Calculated properties

wurtzite GaN (P63mc), Co on Ga's site, charge +1, spin 5/2, about C3v symmetry, nucleus: Ga with 4 N at 1.94 to 1.95 Å, 4.51 Å from the atom with the most spin, mean of 3 alike
functional: r2SCAN on HSE06 geometries
remark: the isotropic part lacks core polarization; in a test radical the isotropic part was over 25% off the all-electron value
isotropic ⁶⁹Ga hyperfine coupling a: -1.01 MHz
axial ⁶⁹Ga hyperfine coupling b (A∥ = a + 2b): 0.17 MHz

pristine Cu(111), O atom (bonded to C and Ti, and to Cu of the surface; one of 3 alike) of intact adsorbed Ti(OiPr)4, surface coverage 0.67 nm⁻²
functional: r2SCAN ΔSCF on r2SCAN+rVV10 geometries
remark: its lab check passed, but had no case like this
core-level O 1s binding energy (from the Fermi level, calibrated to one measured line): 531.67 eV

bare W(110) surface, reaction NMe2* → NMe* + CH3* (ligand's decomposition on a metal; following HNMe2 → NMe2* + H), lateral cell area of 1.13 nm²
functional: rev-vdW-DF2//r2SCAN+rVV10
remark: not checked against measurements
reaction energy: -1.39 eV
reaction energy (to the product, at the best site found): -1.52 eV

Ru₂Al₃ (I4/mmm, #139), vacancy-mediated migration of Na, substitutional on the Ru site, paired with V_Ru
functional: RPBE on r2SCAN geometries
remark: the same calculation in r2SCAN missed its lab check; an upper bound
activation energy of diffusion at a fixed vacancy concentration: 2.42 eV

subsurface S interstitial in Pt(111), areal sulfur concentration 2.1 nm⁻², lowest-energy configuration with the atom in the first 2.15 Å below the surface
functional: r2SCAN+rVV10 on rescaled rev-vdW-DF2 geometries
remark: the same calculation in rev-vdW-DF2 missed its lab check on pure metals
absorption energy (S taken from gaseous H2S minus H2, negative if exothermic): 0.67 eV
energy relative to S on the surface: 2.83 eV

monoclinic Ga₂O₃, complex formed by a Ge atom occupying a Ga lattice site and a Be atom occupying a Ga lattice site, ground-state configuration in each charge state
functional: HSE06
remark: not checked against measurements
relaxation volume (charge 0): -8.8 Å³
slope of the formation energy with tensile biaxial strain in the (001) plane (charge 0): 127 meV/%
slope of the formation energy with tensile strain under uniaxial stress along [100] (charge 0): 9 meV/%

N₂H₄ adsorbate on a clean InP(110) substrate, adsorbed as the whole molecule, 0.68 per square nanometre
functional: ωB97M-V//r2SCAN+rVV10
remark: the same calculation in r2SCAN+rVV10 missed its lab check
adsorption energy (negative if bound): -1.34 eV

Ge–Si bond cleavage in Ge(SiH₃)(OH)₂-SiH₃ (a cluster model of SiGe) by OH⁻ in aqueous solution, associative pathway, 2 additional explicit waters, etchant concentration 1 mol/L
functional: ωB97M-V/C-PCM//B3LYP-D4
remark: this method missed its lab check; ωB97M-V's barriers for Ge and SiGe are far above those from measured etch rates
Gibbs energy barrier at 25 °C (largest rise from the reactants or any minimum reached first): 50.7 kJ/mol
log10 of the Eyring rate per bond in s⁻¹ (25 °C, 1 mol/L of etchant): 3.9

bare Co(0001), Co atom (in C11H10Co2O5; bonded to 4 C, and to 4 Co of the surface) of the adsorbed product of the step CCTBA → CO* + C11H10Co2O5* (CCTBA dissociates at its Co-C bond), coverage 1.19 per nm²
functional: r2SCAN ΔSCF on r2SCAN+rVV10 geometries
remark: not checked against measurements; the product may have lower forms; about the mean of a spin-split line; less sure for a transition metal in a compound
core-level Co 2p3/2 binding-energy shift (relative to Co bonded to 5 C and Co in gaseous CCTBA, after adding the adsorbate-free surface's work function): -2.88 eV
initial-state part of the Co 2p3/2 shift (relative to Co bonded to 5 C and Co in gaseous CCTBA, after adding the adsorbate-free surface's work function): -0.50 eV
final-state (screening) part of the Co 2p3/2 shift (relative to Co bonded to 5 C and Co in gaseous CCTBA, after adding the adsorbate-free surface's work function): -2.38 eV

a shorted capacitor of wurtzite Al0.67Sc0.33N (0001) between Pt(111) electrodes, 8 cation planes thick, ordered alloy with zigzag chains of the rarer cation, fcc Pt strained to fit the film, abrupt single-domain model, with Ru in place of the metal of the electrode's first plane at its top interface, polarized toward the top interface, at the interface that the polarization points toward
functional: r2SCAN+rVV10
remark: not checked against measurements
areal density of contacts from the film's N to the electrode's Ru: 3.6 per nm²
shortest length of contacts from the film's N to the electrode's Ru: 2.31 Å
mean length of contacts from the film's N to the electrode's Ru: 2.31 Å
areal density of contacts from the film's Al to the electrode's Ru: 14.5 per nm²
shortest length of contacts from the film's Al to the electrode's Ru: 2.56 Å
mean length of contacts from the film's Al to the electrode's Ru: 2.67 Å

α-Al2O3 (R-3c), Cl on O's site next to Si on Al's site, in its lowest form at each charge
functional: r²SCAN
remark: not checked against measurements
relaxation volume (charge -1, Fermi level at the valence band top): 22.7 Å³
relaxation volume (charge -1, Fermi level at the conduction band bottom): 14.7 Å³

TaF5 adsorbed on Si(100)-(2×1), with one Cl on each dimer atom, coverage 0.85 per nm², intact
functional: rev-vdW-DF2//r2SCAN+rVV10
remark: not checked against measurements; counts from the monomer, though the vapour can be largely dimers; at best metastable, as a reacted form is lower in r2SCAN+rVV10
adsorption energy (negative if bound): -0.21 eV

NiSi(010) (Pnma, b < a and b < c) with 21.3 F atoms per nm² adsorbed on the clean surface, A = 1.13 nm² per surface cell
functional: r2SCAN+rVV10
remark: a rebuilt layer, which a real surface needn't reach; from a provisional projection; the starting surface has a lower form
mean ICOHP of the intact back bonds to Si before the modification (surface Ni bonded to 1 F of the added atoms): -2.17 eV
mean ICOHP of the intact back bonds to Si after the modification (surface Ni bonded to 1 F of the added atoms): -2.61 eV

BN (F4̄3m, #216), complex formed by a Si atom occupying a B lattice site and a Mg atom occupying a B lattice site, charge 0, C1 but nearly Cs symmetry, atom: the defect's Si, with 4 N as neighbours
functional: r²SCAN
single-atom (Einstein) wavenumber (stiffest axis, with all other atoms held): 732 cm-1
single-atom (Einstein) wavenumber (middle axis, with all other atoms held): 684 cm-1
single-atom (Einstein) wavenumber (softest axis, with all other atoms held): 676 cm-1

Ru on a grain-boundary Sc site in L12 Al₃Sc (Σ11 symmetric tilt, plane (113), axis [11̄0]), one solute per 1.11 nm² of boundary area
functional: RPBE
remark: not checked against measurements
Rice-Wang change in the work of separation per solute atom (negative if embrittling) (solute at its most stable site on either fracture surface): 0.01 eV

aqueous oxidation of the Si-H bond of Si(OSiH3)(SiH3)2-H (a cluster model of silicon's native oxide) by peracetic acid with HF, +3 explicit H2O, [etchant] = 1 mol/L, preassociated, alternative to the lowest path, single-step oxidation
functional: ωB97M-V/C-PCM//B3LYP-D4
remark: this method missed its lab check; probably too high, as this functional overestimates saddles with a long O-O bond
Gibbs energy barrier at 25 °C (largest rise from the reactants or any minimum reached first): 160.1 kJ/mol